TaIr5 [Cmmm] / BLYP (remark: doubtful: it includes the strain energy of another functional's geometry) / heat of formation -0.4 eV/atom
NiCr₄(010) slab [Fmmm], slab thickness = 3.9 Å / HSE12 / calculated energy band gap 0.0 eV
FeB-type TiSi [Pnma], Cd substituting for Si, 1 in 16 / r2SCAN+SOC (remark: doubtful: it includes the strain energy of another functional's geometry) / substitution energy 2.6 eV
Sn₂Zr₃HfN₂ [P3m1], neutral Zr on the Hf site, calculated in a cell of 32 atoms / TPSS (remark: doubtful) / density of states within about 0.4 eV of the Fermi energy 0.475 states/eV per atom
CdCa₂PAs [Cmc2₁] / PET-MAD-S 1.6 (machine-learned potential) / incompressibility 49 GPa
MnNi3 [I4/mmm], (100) surface, 7.0 Å film / DFT-r2SCAN / electron work function 4.5 eV
LiNbO3-type TiZnO₃ [R3c], substitutional C impurity at the Zn site, 1 of 8 replaced / DFT-PBEsol / substitution energy 4.4 eV
ZnTe [P6₄22], substitutional Co impurity at the Zn site, 1 of 12 replaced / DD-RSH-CAM / calculated maximum bandgap in the neighbourhood of the Fermi energy 1.517 eV / calculated energy gap between occupied and unoccupied states 1.517 eV / total spin moment per cell 3 Bohr magnetons / maximum local spin moment 2.786 Bohr magnetons; vs experiment: undoped ZnTe (F-43m): band gap 2.26 eV (298 K)
Li₃As(0001) slab [P6₃/mmc], slab thickness = 7.8 Å / rev-vdW-DF2 / CBM depth below vacuum 2.1 eV
WCl4 [C2/m], Br substituting for Cl (site 1 of 3), 1 in 24 / MACE-MPA-0 (machine-learned potential) (remark: doubtful: it includes the strain energy of another functional's geometry) / substitution energy 0.5 eV
LaCrAs2, (11-20) film, about 8 Å thick (on the ordered crystal's own axes) / DFT-PBEsol / a 6.414 Å / b 6.954 Å / mean nearest-neighbour distance 2.589 Å / geometric thickness (center to center of the outermost atoms) 6.151 Å
AlCoLa(100) slab [Pbcm], slab thickness = 11.1 Å / vdW-DF3-opt1 (remark: doubtful: it includes the strain energy of another functional's geometry) / surface formation energy 0.9 J/m^2
ZnCdSiGeAs₄ [I4̄] / DFT (LDA) / heat of formation -0.1 eV/atom
AlAu₈Pd₂ [C2/m] / HSEsol / density of states within about 0.4 eV of the Fermi energy 0.281 states/eV per atom
alpha-V₂O₅, substitutional As impurity at the O site (1-fold site), 1 of 20 replaced / r2SCAN+rVV10 / total spin moment per cell 5 Bohr magnetons / maximum local spin moment 0.964 Bohr magnetons
NbW3S8 [Pm], sheet, 2 layers / DFT-r2SCAN / electron work function 5.9 eV
TlPO₃(001) slab [P2₁/c], slab thickness = 6.0 Å / DFT-r2SCAN / ionization energy 7.1 eV
Al₂InZn₂(100) slab [I4/mmm], slab thickness = 9.9 Å / DFT-PBEsol (remark: doubtful) / density of states within about 0.2 eV of the Fermi energy 0.410 states/eV per atom
Bi₂CaF₈ [I4/mmm] / PBEsol+D3(BJ) / average electron effective mass 0.52 m_0
RhIr2Te6 [C2/m], Bi substituting for Ir, 1 in 12 / DFT-r2SCAN / a 20.16 Å / b 4.049 Å / lattice constant c 5.474 Å / average bond length at the dopant site (6 nearest neighbors) 2.999 Å / ΔV/V (per-atom volumes) 2.366 %
Al₆Ni₃CoRu₂ [P3m1], neutral Al on the Ru site (next to 8 Al, 3 Ni and 3 Ru), 48-atom supercell, referenced to the pure elements / DFT-r2SCAN / defect formation enthalpy ΔH_f 1.0 eV
K₄H₃Cl [Cmmm], neutral K vacancy (next to 1 Cl and 5 H), 48-atom supercell, referenced to the pure elements / DFT-HSE06 (remark: doubtful: it includes the strain energy of another functional's geometry) / defect formation enthalpy ΔH_f 3.7 eV
Ir₂Sr₂Si [C2/c] / PET-OMat-S (machine-learned potential) / lowest optical phonon frequency at Γ (imaginary shown as negative) 56.87 cm⁻¹
ZrAgAl [I4mm], (100) surface, 10.6 Å film / DFT-r2SCAN / electron work function 3.8 eV